Calculated properties

DFT (r2SCAN) run on Mo1 Nb1 Si1 (Pnma), P = 15 GPa finished: length of lattice vector a = 6.690 Å, unit-cell edge length b = 3.304 Å, unit-cell edge length c = 7.925 Å, volumetric mass density = 8.227 g/cm³, mean nearest-neighbour distance = 2.476 Å, shortest Mo–X distance (X in the first shell) = 2.428 Å